| Compound | Case | Theory | Remark | Transition level above valence band of monolayer WS2 (+2/0) [eV] |
|---|---|---|---|---|
| O vacancy with 2 La in place of 2 Hf beside it near the interface of amorphous HfO2 on monolayer WS2 | 1.1 angstroms inside the HfO2 (amorphous) from interface 1 | HSE06+D3(BJ) | one site in one model; a nearby site is lower; a lower state of another sort isn't counted; involves a charge at which the stack's own anions bond to each other; this method missed its lab check | 0.08 |